Calculated properties

Q: What does r²SCAN give for the lanthanum palladium antimonide LaPdSb (space group F-43m, No. 216)?
A: The largest coupling of a shear thickness vibration is 1.1 %, the largest transverse coefficient e31,f of a clamped film is 0.32 C/m² and the largest harvesting figure e31,f²/ε is 0.6 GPa.

Task: estimate the r²SCAN result for LaPtSb (space group F-43m).
Answer: largest coupling of a shear thickness vibration 1.4 %, largest transverse coefficient e31,f of a clamped film 0.37 C/m² and largest harvesting figure e31,f²/ε 0.7 GPa